Computed values

| Crystal | Space group | Theory | Maximum polar-mode LO frequency ωLO [1/cm] |
|---|---|---|---|
| WO₂F | No. 15 | r²SCAN+U and HSE06 | 821 |